DFT results

1. slab model of the orthorhombic Pca21 ZrO2 (011) surface (free-standing, 8 cation layers), clean slab at -3% equibiaxial strain, polar axis along [001], surfaces named for the initial (as-cut) polarization direction: PBEsol on r²SCAN+rVV10 geometries (remark: not checked against measurements; the film left that phase as it relaxed, and what it became depends on the search) excess energy per surface area (mean of both faces, relative to the equally strained crystal) 1.081 J/m², energy relative to the bulk monoclinic (P21/c) phase without strain 408.9 meV per cation, vacuum level at the polarization's positive face minus that at its negative face 0.01 eV